## HF2⁻-induced rupture of the Ge–Ge bond in the model germanium cluster GeH(GeH3)(OH)-GeH3 in water with NH4⁺ present, direct reaction with 1 M pre-associated etchant without forming an adduct, 3 extra explicit solvent waters
LC-ωPBE-D3(BJ)/SMD//B3LYP-D4 results
remark: this method missed its lab check
Gibbs energy of the reactant complex relative to the separated reactants (25 °C): 19.7 kJ/mol
Gibbs energy of the transition state relative to the separated reactants (Ge-F forms, Ge-Ge breaks and H transfer, 25 °C): 153.1 kJ/mol
Gibbs energy of the product complex relative to the separated reactants (25 °C): 9.5 kJ/mol

## aqueous cleavage of the Si-H bond of Si(CH3)3-H (a cluster model of hydrogen-rich SiC or SiCO) by F⁻, explicit solvation by 3 further H2O, 1 mol dm⁻³ etchant, by an associative mechanism
DLPNO-CCSD(T)/CBS//B3LYP-D4 plus ωB97M-V/SMD solvation results
remark: this method missed its lab check
Gibbs energy of the reactant complex relative to the separated reactants (25 °C): 28.6 kJ/mol
Gibbs energy of the first transition state relative to the separated reactants (Si-F forms, 25 °C): 107.1 kJ/mol
Gibbs energy of the first intermediate relative to the separated reactants (adduct, 25 °C): 101.5 kJ/mol
Gibbs energy of the second transition state relative to the separated reactants (Si-H breaks, 25 °C): 114.7 kJ/mol
Gibbs energy of the second intermediate relative to the separated reactants (with the bond broken and a new group on the center, 25 °C): 86.9 kJ/mol
Gibbs energy of the third transition state relative to the separated reactants (H transfer, 25 °C): 103.5 kJ/mol

## the aqueous cleavage of the Ge-Si bond of Ge(OH)2-Si on an edge of a ten-atom cage cut from silicon and capped with H, as on a (100) face, with Si elsewhere (a cluster model of SiGe) by HF, 3 further explicit waters, etchant at 1 mol/L, associative path
r2SCAN-D4/SMD//B3LYP-D4 results
remark: this method missed its lab check
Gibbs energy of the reactant complex relative to the separated reactants (25 °C): 10.5 kJ/mol
Gibbs energy of the first transition state relative to the separated reactants (Ge-F forms, 25 °C): 55.4 kJ/mol
Gibbs energy of the first intermediate relative to the separated reactants (adduct, 25 °C): 48.6 kJ/mol
Gibbs energy of the second intermediate relative to the separated reactants (with the bond broken and a new group on the center, 25 °C): 116.2 kJ/mol
Gibbs energy of the third transition state relative to the separated reactants (2 H transfers, 25 °C): 107.6 kJ/mol
Gibbs energy of the product complex relative to the separated reactants (25 °C): 6.5 kJ/mol

## oxidation of the Si–H bond of Si(OH)3-H in aqueous H2O2/NH3 solution, 1 mol dm⁻³ preassociated etchant, 3 further water molecules treated explicitly, oxidation in more than one elementary step
DLPNO-CCSD(T)/CBS//B3LYP-D4 plus ωB97M-V/SMD solvation results
remark: this method missed its lab check
Gibbs energy of the reactant complex relative to the separated reactants (25 °C): 16.5 kJ/mol
Gibbs energy of the first transition state relative to the separated reactants (Si-O forms, 25 °C): 53.5 kJ/mol
Gibbs energy of the intermediate relative to the separated reactants (adduct, 25 °C): 35.0 kJ/mol
Gibbs energy of the second transition state relative to the separated reactants (H-O forms, Si-H breaks, O-O breaks and H transfer, 25 °C): 76.7 kJ/mol
Gibbs energy of the product complex relative to the separated reactants (25 °C): -431.2 kJ/mol

## Si–O bond cleavage in SiF3-OSiH3 (a cluster model of SiO2) by F⁻ in aqueous solution, no additional explicit H2O molecules, 1 mol/L etchant, associative route
ωB97M-V/C-PCM//B3LYP-D4 results
remark: this method missed its lab check; with so few waters the separated reactants lie too high, so the etchant seems too reactive
Gibbs energy of the reactant complex relative to the separated reactants (25 °C): 17.4 kJ/mol
Gibbs energy of the intermediate relative to the separated reactants (adduct, 25 °C): -113.4 kJ/mol
Gibbs energy of the product complex relative to the separated reactants (25 °C): 53.4 kJ/mol

## aqueous cleavage of the Si-O bond of Si(CH=CH2)(CH3)2-OSiH3 (a cluster model of a silylated oxide or low-k film) by HF2⁻, explicit solvation by 3 further H2O, 1 mol dm⁻³ etchant, by an associative mechanism
ωB97M-V/SMD//B3LYP-D4 results
remark: this method missed its lab check
Gibbs energy of the reactant complex relative to the separated reactants (25 °C): 29.0 kJ/mol
Gibbs energy of the first transition state relative to the separated reactants (Si-F forms and 2 H transfers, 25 °C): 75.3 kJ/mol
Gibbs energy of the intermediate relative to the separated reactants (adduct, 25 °C): 65.2 kJ/mol
Gibbs energy of the second transition state relative to the separated reactants (Si-O breaks and H transfer, 25 °C): 65.9 kJ/mol
Gibbs energy of the product complex relative to the separated reactants (25 °C): 24.0 kJ/mol

## aqueous-phase reaction of OH⁻ with Si(SiH3)F2-SiH3 (Si cluster model) that breaks the Si-Si bond, explicit solvation by 4 further H2O, 1 mol dm⁻³ etchant, by an associative mechanism
r2SCAN-D4/SMD//B3LYP-D4 results
remark: this method missed its lab check
Gibbs energy of the reactant complex relative to the separated reactants (25 °C): 21.3 kJ/mol
Gibbs energy of the first transition state relative to the separated reactants (Si-O forms and 2 H transfers, 25 °C): 19.5 kJ/mol
Gibbs energy of the intermediate relative to the separated reactants (adduct, 25 °C): -51.3 kJ/mol
Gibbs energy of the second transition state relative to the separated reactants (Si-Si breaks and H transfer, 25 °C): -6.4 kJ/mol
Gibbs energy of the product complex relative to the separated reactants (25 °C): -160.3 kJ/mol

## Ge–Si bond cleavage in GeH2(SiH3)-SiH3 (a cluster model of SiGe) by F⁻ in aqueous solution, 2 additional explicit water molecules, 1 M etchant, direct pathway without adduct formation
ωB97M-V/C-PCM//B3LYP-D4 results
remark: this method missed its lab check
Gibbs energy of the reactant complex relative to the separated reactants (25 °C): 42.0 kJ/mol
Gibbs energy of the first transition state relative to the separated reactants (Ge-F forms, Ge-O forms and Ge-Si breaks, 25 °C): 151.1 kJ/mol
Gibbs energy of the intermediate relative to the separated reactants (with the bond broken and a new group on the center, 25 °C): 139.4 kJ/mol
Gibbs energy of the second transition state relative to the separated reactants (H transfer, 25 °C): 149.4 kJ/mol
Gibbs energy of the product complex relative to the separated reactants (25 °C): 42.5 kJ/mol

## the aqueous oxidation of the Ge-Si bond of GeH2(SiH3)-SiH3 (a cluster model of SiGe) by H2O2, 1 further explicit water, etchant at 1 mol/L, multistep oxidation
ωB97M-V/C-PCM//B3LYP-D4 results
remark: this method missed its lab check
Gibbs energy of the reactant complex relative to the separated reactants (25 °C): 34.5 kJ/mol
Gibbs energy of the first transition state relative to the separated reactants (Si-O forms, 25 °C): 151.4 kJ/mol
Gibbs energy of the intermediate relative to the separated reactants (with the bond whole, 25 °C): 149.7 kJ/mol
Gibbs energy of the second transition state relative to the separated reactants (Ge-O forms, Ge-Si breaks and O-O breaks, 25 °C): 143.3 kJ/mol
Gibbs energy of the product complex relative to the separated reactants (25 °C): -392.4 kJ/mol

## scission of the B–O bond in the borosilicate glass model cluster BF2-OSi(OH)3 by aqueous H2PO4⁻, explicit solvation by 3 further H2O, 1 mol dm⁻³ etchant, by an associative mechanism
ωB97M-V/SMD//B3LYP-D4 results
remark: this method missed its lab check
Gibbs energy of the reactant complex relative to the separated reactants (25 °C): -3.6 kJ/mol
Gibbs energy of the intermediate relative to the separated reactants (adduct, 25 °C): -61.6 kJ/mol
Gibbs energy of the product complex relative to the separated reactants (25 °C): -59.5 kJ/mol

## Ge–Si bond cleavage in GeH(OH)2-SiH3 (a cluster model of SiGe) by aqueous F⁻ in the presence of NH4⁺, associative route in 1 M pre-associated etchant with 3 extra explicit solvent waters
r2SCAN-D4/SMD//B3LYP-D4 results
remark: this method missed its lab check
Gibbs energy of the reactant complex relative to the separated reactants (25 °C): 9.5 kJ/mol
Gibbs energy of the first transition state relative to the separated reactants (Ge-F forms, 25 °C): 38.3 kJ/mol
Gibbs energy of the first intermediate relative to the separated reactants (adduct, 25 °C): 25.1 kJ/mol
Gibbs energy of the second transition state relative to the separated reactants (Ge-Si breaks, 25 °C): 133.2 kJ/mol
Gibbs energy of the second intermediate relative to the separated reactants (with the bond broken and a new group on the center, 25 °C): 116.0 kJ/mol
Gibbs energy of the third transition state relative to the separated reactants (H transfer, 25 °C): 113.9 kJ/mol

## breaking of the silicon–silicon bond in SiH3-SiH3 (a molecular model of silicon) by the HF2⁻ ion in water, no additional explicit H2O molecules, 1 mol/L etchant, associative route
ωB97M-V/SMD//B3LYP-D4 results
remark: this method missed its lab check; with so few waters the separated reactants lie too high, so the etchant seems too reactive
Gibbs energy of the reactant complex relative to the separated reactants (25 °C): 23.7 kJ/mol
Gibbs energy of the first transition state relative to the separated reactants (Si-F forms, 25 °C): 67.7 kJ/mol
Gibbs energy of the intermediate relative to the separated reactants (adduct, 25 °C): 50.7 kJ/mol
Gibbs energy of the second transition state relative to the separated reactants (Si-Si breaks and H transfer, 25 °C): 70.9 kJ/mol
Gibbs energy of the product complex relative to the separated reactants (25 °C): -94.6 kJ/mol

## wet H3PO4 etch of the Si-O bond in Si(OH)3-OSi(CH3)3, a cluster representing a silylated oxide or low-k film, explicit solvation by 3 further H2O, 1 mol dm⁻³ etchant, by an associative mechanism
PBE0-D3(BJ)/SMD//B3LYP-D4 results
remark: this method missed its lab check
Gibbs energy of the reactant complex relative to the separated reactants (25 °C): 9.4 kJ/mol
Gibbs energy of the first intermediate relative to the separated reactants (adduct, 25 °C): 59.9 kJ/mol
Gibbs energy of the second transition state relative to the separated reactants (H transfer, 25 °C): 66.7 kJ/mol
Gibbs energy of the second intermediate relative to the separated reactants (adduct, 25 °C): 52.3 kJ/mol
Gibbs energy of the third transition state relative to the separated reactants (H transfer, 25 °C): 70.8 kJ/mol
Gibbs energy of the third intermediate relative to the separated reactants (adduct, 25 °C): 71.6 kJ/mol

## the aqueous cleavage of the Si-N bond of Si(OH)3-N(SiH3)2 (a cluster model of silicon nitride) by H3PO4, 3 further explicit waters, etchant at 1 mol/L, associative path
LC-ωPBE-D3(BJ)/SMD//B3LYP-D4 results
remark: this method missed its lab check
Gibbs energy of the reactant complex relative to the separated reactants (25 °C): 15.3 kJ/mol

## cleavage of the Si–O bond by aqueous HF2⁻ in the SiF3-OSiH3 cluster model of SiO2, explicit solvation by 4 further H2O, 1 mol dm⁻³ etchant, by an associative mechanism
LC-ωPBE-D3(BJ)/SMD//B3LYP-D4 results
remark: this method missed its lab check
Gibbs energy of the reactant complex relative to the separated reactants (25 °C): 25.1 kJ/mol
Gibbs energy of the first transition state relative to the separated reactants (Si-F forms and H transfer, 25 °C): 31.3 kJ/mol
Gibbs energy of the first intermediate relative to the separated reactants (adduct, 25 °C): -19.8 kJ/mol
Gibbs energy of the second transition state relative to the separated reactants (Si-F forms and 3 H transfers, 25 °C): 3.8 kJ/mol
Gibbs energy of the second intermediate relative to the separated reactants (adduct, 25 °C): -41.7 kJ/mol
Gibbs energy of the third transition state relative to the separated reactants (Si-O breaks, 25 °C): -11.8 kJ/mol

## cleavage of the Si–N bond by aqueous H2F3⁻ in the Si(CH3)3-NHSiH3 cluster model of SiCN, 3 additional explicit water molecules, 1 M etchant, direct pathway without adduct formation
r2SCAN-D4/SMD//B3LYP-D4 results
remark: this method missed its lab check
Gibbs energy of the reactant complex relative to the separated reactants (25 °C): 13.8 kJ/mol
Gibbs energy of the transition state relative to the separated reactants (Si-F forms, Si-N breaks and H transfer, 25 °C): 54.2 kJ/mol
Gibbs energy of the product complex relative to the separated reactants (25 °C): -14.2 kJ/mol

## Ti–O bond cleavage in Ti(OH)3-OTi(OH)3 (a cluster model of TiO2) by F⁻ in aqueous solution, 1 supplementary explicit water, [etchant] 1 mol/L, the new group coordinating to the metal as the first step
ωB97M-V/SMD//B3LYP-D4 results
remark: this method missed its lab check; includes the metal's uptake of water; the metal may hold too few waters; with so few waters the separated reactants lie too high, so the etchant seems too reactive; forms with a further bridge, which can be much lower, were left out
Gibbs energy of the reactant complex relative to the separated reactants (25 °C): -30.6 kJ/mol
Gibbs energy of the first transition state relative to the separated reactants (Ti-F forms, 25 °C): -13.0 kJ/mol
Gibbs energy of the intermediate relative to the separated reactants (with the bond whole and a new group other than water on the metal, 25 °C): -50.7 kJ/mol
Gibbs energy of the second transition state relative to the separated reactants (Ti-O breaks, 25 °C): -9.0 kJ/mol
Gibbs energy of the product complex relative to the separated reactants (25 °C): -20.9 kJ/mol

## Ge–Si oxidation by ClO⁻(aq) in SiGe modeled as the GeH3-SiH3 cluster, single-step oxidation in 1 M etchant, 3 extra water molecules treated explicitly
ωB97M-V/SMD//B3LYP-D4 results
remark: this method missed its lab check
Gibbs energy of the reactant complex relative to the separated reactants (25 °C): 30.5 kJ/mol
Gibbs energy of the transition state relative to the separated reactants (Ge-O forms, Si-O forms, Ge-Si breaks and O-Cl breaks, 25 °C): 61.9 kJ/mol
Gibbs energy of the product complex relative to the separated reactants (25 °C): -375.7 kJ/mol

## the aqueous cleavage of the Si-Si bond of Si(SiH3)F2-SiH3 (a cluster model of silicon) by F⁻, 1 further explicit water, etchant at 1 mol/L, associative path
LC-ωPBE-D3(BJ)/SMD//B3LYP-D4 results
remark: this method missed its lab check; with so few waters the separated reactants lie too high, so the etchant seems too reactive
Gibbs energy of the reactant complex relative to the separated reactants (25 °C): 29.7 kJ/mol
Gibbs energy of the first intermediate relative to the separated reactants (adduct, 25 °C): -48.0 kJ/mol
Gibbs energy of the second intermediate relative to the separated reactants (with the bond broken and a new group on the center, 25 °C): 31.1 kJ/mol
Gibbs energy of the product complex relative to the separated reactants (25 °C): -149.4 kJ/mol

## In–O bond cleavage in the In silicate cluster model [In(OH)3-OSi(OH)3]⁻ by HF2⁻ in aqueous solution, 3 additional explicit waters, etchant concentration 1 mol/L, via initial coordination of the entering group to the metal
r2SCAN-D4/SMD//B3LYP-D4 results
remark: this method missed its lab check; continuum solvation is poor at so high a charge; includes the metal's uptake of water; the metal may hold too few waters; forms with a further bridge, which can be much lower, were left out
Gibbs energy of the reactant complex relative to the separated reactants (25 °C): -31.4 kJ/mol
Gibbs energy of the first transition state relative to the separated reactants (In-F forms, 25 °C): -10.6 kJ/mol
Gibbs energy of the first intermediate relative to the separated reactants (with the bond whole and a new group other than water on the metal, 25 °C): -38.1 kJ/mol
Gibbs energy of the third transition state relative to the separated reactants (In-O breaks and 2 H transfers, 25 °C): -30.0 kJ/mol

## the aqueous cleavage of the Ge-Ge bond of GeH2-Ge on an edge of a ten-atom cage cut from germanium and capped with H, as on a (100) face (a cluster model of germanium) by HF, 3 further explicit waters, etchant at 1 mol/L, direct path with no adduct
ωB97M-V/SMD//B3LYP-D4 results
remark: this method missed its lab check
Gibbs energy of the reactant complex relative to the separated reactants (25 °C): 23.4 kJ/mol
Gibbs energy of the transition state relative to the separated reactants (Ge-F forms, Ge-Ge breaks and 4 H transfers, 25 °C): 163.4 kJ/mol
Gibbs energy of the product complex relative to the separated reactants (25 °C): 37.9 kJ/mol

## cleavage of the Ge–Ge bond in GeH2(GeH3)-GeH3 (Ge cluster model) by F⁻ in aqueous solution, 4 additional explicit water molecules, 1 M etchant, direct pathway without adduct formation
ωB97M-V/C-PCM//B3LYP-D4 results
remark: this method missed its lab check
Gibbs energy of the reactant complex relative to the separated reactants (25 °C): 37.9 kJ/mol
Gibbs energy of the first intermediate relative to the separated reactants (with the bond broken and a new group on the center, 25 °C): 129.6 kJ/mol
Gibbs energy of the second intermediate relative to the separated reactants (with the bond broken and a new group on the center, 25 °C): 124.7 kJ/mol
Gibbs energy of the third transition state relative to the separated reactants (H transfer, 25 °C): 144.6 kJ/mol
Gibbs energy of the product complex relative to the separated reactants (25 °C): 60.5 kJ/mol

## Si-Si cleavage reaction between F⁻(aq) and the SiH(SiH3)2-SiH3 cluster model of silicon, explicit solvation by 2 further H2O, 1 mol dm⁻³ etchant, by an associative mechanism
r2SCAN-D4/SMD//B3LYP-D4 results
remark: this method missed its lab check
Gibbs energy of the reactant complex relative to the separated reactants (25 °C): 26.6 kJ/mol
Gibbs energy of the first transition state relative to the separated reactants (Si-F forms, 25 °C): 49.9 kJ/mol
Gibbs energy of the first intermediate relative to the separated reactants (adduct, 25 °C): 42.5 kJ/mol
Gibbs energy of the second transition state relative to the separated reactants (Si-Si breaks, 25 °C): 104.4 kJ/mol
Gibbs energy of the second intermediate relative to the separated reactants (with the bond broken and a new group on the center, 25 °C): 88.6 kJ/mol
Gibbs energy of the third transition state relative to the separated reactants (Si-O forms and H transfer, 25 °C): 92.9 kJ/mol

## H3PO4-assisted Si-Ge hydrolysis step in aqueous etching of SiGe (modeled by the SiH(OH)2-GeH3 cluster), explicit solvation by 3 further H2O, 1 mol dm⁻³ etchant, by an associative mechanism
ωB97M-V/SMD//B3LYP-D4 results
remark: this method missed its lab check
Gibbs energy of the reactant complex relative to the separated reactants (25 °C): 21.6 kJ/mol
Gibbs energy of the first intermediate relative to the separated reactants (adduct, 25 °C): 83.2 kJ/mol
Gibbs energy of the second transition state relative to the separated reactants (Si-Ge breaks, 25 °C): 87.2 kJ/mol
Gibbs energy of the second intermediate relative to the separated reactants (with the bond broken and a new group on the center, 25 °C): 63.2 kJ/mol
Gibbs energy of the product complex relative to the separated reactants (25 °C): -78.7 kJ/mol